First-principles data

We ran RPBE on r2SCAN geometries on a PKA on the Ge sublattice of Ge (Fd3̄m, #227) (E_PKA = 9.95 eV, single run, coordination 4 Ge, 144-atom box, 0 K, recoil angle ≈3° to [1̄1̄1̄] and 69° to a PKA-to-neighbor bond vector, impact parameter b = 2.1 Å for Ge 4.2 Å ahead) (remark: not checked against measurements) and found that its energy stored in the relaxed damage is 4.45 eV. We ran r2SCAN molecular dynamics on a recoiling O atom in HfO2 (monoclinic baddeleyite structure, axes a < b < c, β = 99°, bonded to 4 Hf, 192-atom cell at 0 K, kicked about 3° off [010], 48° from pointing at a bonded neighbour, on a line that passes 0.4 Å from the O atom 2.7 Å ahead) (remark: not checked against measurements) and found that its energy stored in the relaxed damage (after a recoil of 24.8 eV) is 4.92 eV. When a PKA on the C sublattice of C1 Si1 (P6₃mc, #186) (polytype 4H, site: one of the inequivalent positions, coordination: 4 Si, cell: 192 atoms at 0 K, recoil direction: [0.59 -1 0.41 -0.04], angle to bonded-neighbor direction: 34°, impact parameter: 0.4 Å to C lying 3.0 Å ahead) is calculated with r2SCAN molecular dynamics (remark: not checked against measurements), the energy stored in the relaxed damage (after a recoil of 29.7 eV) is 11.96 eV. We ran PBEsol on r2SCAN geometries on a PKA on the O sublattice of O2 Si1 (α-quartz phase, one run, 22.6 eV primary knock-on atom with 2 bonds to Si, 180 atoms, T = 0 K, initial velocity along [0.45 0.55 -1 -0.62] at 48° to one of its bond vectors, aimed 0.6 Å off the O atom 4.5 Å ahead) (remark: not checked against measurements) and found that its energy stored in the relaxed damage is 7.32 eV. We ran r2SCAN molecular dynamics on a PKA on the C sublattice of C (Fd3̄m, #227) (PKA coordinated by 4 C, 184-atom supercell, 0 K, recoil direction [0.69 1 -0.38], 54° from the direction to a bonded neighbor, impact parameter 0.8 Å with the C atom 4.3 Å ahead) (remark: not checked against measurements) and found that its energy stored in the relaxed damage (after a recoil of 51.4 eV) is 18.32 eV. When a PKA on the O sublattice of Al2 O3 (corundum phase, 190 atoms, 0 K, one run, recoil atom 4-fold coordinated by Al, initial kinetic energy 22.6 eV, directed at ≈3° to [1̄010] and 48° to the vector toward a coordinating atom, along a line passing 0.1 Å from the O atom 2.5 Å in front) is calculated with RPBE on r2SCAN geometries (remark: not checked against measurements), the energy stored in the relaxed damage is 11.00 eV. We ran PBEsol on r2SCAN geometries on a PKA on the Ga sublattice of Ga1 N1 (P6₃mc, #186) (wurtzite, PKA bonded to 4 N, 192-atom supercell at 0 K, launched away from a bonded neighbor about 3° off that bond axis, 67° from the direction to a bonded neighbor, 72° from the c axis, impact parameter 1.3 Å with the Ga atom 4.3 Å ahead, single trajectory at a PKA energy of 24.8 eV) (remark: not checked against measurements) and found that its energy stored in the relaxed damage is 11.09 eV. We ran RPBE on r2SCAN geometries on a PKA on the N sublattice of N4 Si3 (β-Si₃N₄ structure, PKA off the threefold axes with 3 Si neighbors, 182-atom supercell, 0 K, recoil direction [-0.03 -0.1 0.13 1], 60° from the direction to a bonded neighbor, impact parameter 0.3 Å with the Si atom 3.4 Å ahead, single trajectory, PKA energy 56.3 eV) (remark: not checked against measurements) and found that its energy stored in the relaxed damage is 9.97 eV. We ran r2SCAN molecular dynamics on a PKA on the As sublattice of As1 Ga1 (F4̄3m, #216) (144-atom cell, T = 0 K, struck atom bound to 4 Ga atoms, initial momentum tilted about 3° from [1̄1̄1̄] and 3° from the direction of a bonding partner, Ga atom 2.5 Å forward along the recoil axis at a lateral offset of 0.1 Å) (remark: not checked against measurements) and found that its energy stored in the relaxed damage (after a recoil of 10.9 eV) is 5.29 eV and its energy stored in the relaxed damage (after a recoil of 11.9 eV) is 5.30 eV. We ran HSE06 on r2SCAN geometries on a PKA on the Al sublattice of Al1 N1 (P6₃mc, #186) (hexagonal wurtzite lattice, struck atom bound to 4 nitrogen atoms, cell of 192 atoms at 0 K, a single 42.8 eV recoil in the [0.91 -0.22 -0.69 -1] direction, 48° from heading straight for a bonded atom, initial line of flight missing the nitrogen atom 4.3 Å ahead by 0.9 Å) (remark: not checked against measurements) and found that its energy stored in the relaxed damage is 11.34 eV. When a recoiling Ge atom in SiGe (F-43m) (bonded to 4 Si, 144-atom cell at 0 K, kicked along [0.75 0.4 1], 54° from pointing at a bonded neighbour, on a line that passes 1.3 Å from the Ge atom 3.7 Å ahead) is calculated with r2SCAN molecular dynamics (remark: not checked against measurements; may depend on the cell's size, as an interstitial ended nearer an image of its vacancy), the energy stored in the relaxed damage (after a recoil of 24.8 eV) is 6.66 eV. We ran RPBE on r2SCAN geometries on a PKA on the Mg sublattice of Mg1 O1 (Fm3̄m, #225) (E_PKA = 56.3 eV, single run, coordination 6 O, 184-atom box, 0 K, recoil angle ≈3° to [211] and 37° to a PKA-to-neighbor bond vector, impact parameter b = 1.1 Å for O 3.5 Å ahead) (remark: not checked against measurements) and found that its energy stored in the relaxed damage is 9.80 eV.